Simulation summary

Q: What does r2SCAN give for GaSc2As (Cmcm, orthorhombic)?
A: The net magnetization is 0.00 μ_B/atom.